Within harmonic phonons in HSE06 (as a correction to r²SCAN's), La3NpO8 [C2/c] (element: Np) is found to have a lowest HSE06 optical phonon frequency at Γ (negative if imaginary) of 45 cm⁻¹, a highest zone-centre mode wavenumber from HSE06 neglecting LO/TO splitting of 783 cm⁻¹, a phonon ω_min over cell-doubling q (HSE06, < 0 if imaginary) of 13 cm⁻¹, a HSE06 most negative phonon frequency (0 if no imaginary modes) of 0 cm⁻¹, a phonon ω_max (HSE06) of 784 cm⁻¹ and a ⟨ω_ph⟩ (HSE06) of 290 cm⁻¹.